DFT results

Crystal, Space group, Case, Theory, Result, measured
beta-ZnP2, P21/c, Rh on P's site, "the study of a defect (r2SCAN, against HSE06's band edges)", "formation energy of the defect with the Fermi level at mid-gap, under growth conditions that favour it 2.42 eV", -
ScPtGe, "Pnma, #62", -, DFT-r2SCAN, volume 17 Å^3/atom, -
Hf₂TiN, "Immm, #71", (001) facet, DFT-r2SCAN, E_vac − EF 3.4 eV, -
La₂Pd₇Al₁₂, "P-6, #174", -, DFT-r2SCAN, ΔEf -0.8 eV per atom, -
Mn₉Co₈CuAl₁₈, "C2/m, #12", -, DFT-r2SCAN, rigidity modulus 88 GPa; elastic modulus (E) 207 GPa, -
C14 Nb₂Co₃Si, -, -, DFT-r2SCAN, rigidity modulus 121 GPa; elastic modulus (E) 305 GPa, -
YInN2, Pmma, -, DFT-r2SCAN, volume 16 Å^3/atom, -
hafnium mononitride, "P6₃/mmc, #194", -, DFT-r2SCAN, rigidity modulus 190 GPa; elastic modulus (E) 463 GPa, "HfN (Fm-3m): Young's modulus = 420 GPa (ceramic, 298 K, stoichiometric, porosity unknown); HfN (cubic, Fm-3m): shear modulus = 202 GPa"